crystal & space group & case & theory & substitution energy [eV] \\
\hline
MnAl5 & P21/m & Pb substituting for Al (site 4 of 4), 1 in 30 & r²SCAN & 1.30 \\